| Compound | System | Method | Remark | ⁶⁷Zn C_Q [MHz] | η (EFG) |
|---|---|---|---|---|---|
| a-InGaZnO4 cooled at a rate of 3 × 10¹² K/s | Zn atom (bonded to 3 O; to 4 O without the defect; 2.54 Å from the defect) at interstitial H (charge -1; as a hydroxyl; nearest metals Zn at 2.5 Å, Zn at 2.6 Å, Ga at 2.7 Å, Zn at 2.8 Å and Ga at 3.2 Å) | r²SCAN | such values missed their lab check; a learned potential made the glass; metals trap two of the electrons, and in HSE06 such forms are almost never as stable as charge +1; includes a lasting rearrangement of the glass | 15.0 | 0.87 |